Within GGA-PBE, tetragonal La2ZnSb4 in P-4m2 is found to have a minimum plasma frequency over all directions of 1.93 eV, a maximum directional plasma frequency ωp,max of 5.18 eV, a Fermi velocity (RMS average) of 7.63 10⁵ m/s, a ρλ product of 22.6 10⁻¹⁶ Ω m², a product of bulk resistivity and mean free path along the most favourable axis of 17.1 10⁻¹⁶ Ω m² and a resistivity × electron MFP, worst axis of 62.1 10⁻¹⁶ Ω m².

LaOsPtSi2 in I-4m2 was studied in r2SCAN+rVV10, where its energy relative to competing phases equals 23 meV per atom and its N(EF) equals 0.32 per eV per atom.